First-principles data

1. Al$_3$CuZr$_3$Si$_2$ (space group P31m): r²SCAN density of states within about 0.4 eV of the Fermi level 0.354 states/eV per atom